DFT results

Si3N4 (amorphous, surface NH2: 4.3 nm⁻², surface NH: 4.3 nm⁻²), band of the antisymmetric N-H stretch of hydrogen-bonded NH2 bonded to Si (one mode per cell) at the reacting site before the step N-H* + HfCl4 → N-HfCl3* + HCl, 1.2 nm² cell
functional: r²SCAN+rVV10
remark: such values missed their lab check in r2SCAN+rVV10; one small patch, and a learned potential made the glass; rough for a hydrogen-bonded group
Morse-estimated fundamental ν01: 3483 1/cm

Q³ α-cristobalite SiO2(101) surface (4.9 SiOH nm⁻²), band of the O-H stretch of hydrogen-bonded OH bonded to Si (the lower in wavenumber of 2 such; one mode per cell) at the reacting site after the step Hf-O-H* + InMe3 → Hf-O-InMe2* + CH4 (earlier: HfCl4 binds at O-H and loses Cl as HCl, then H2O replaces the grafted group's Cl with OH, releasing HCl (three times)), 1.6 nm² cell
functional: r²SCAN+rVV10
remark: such values missed their lab check in r2SCAN+rVV10; the product may have lower forms; rough for a hydrogen-bonded group
Morse-estimated fundamental ν01: 2613 1/cm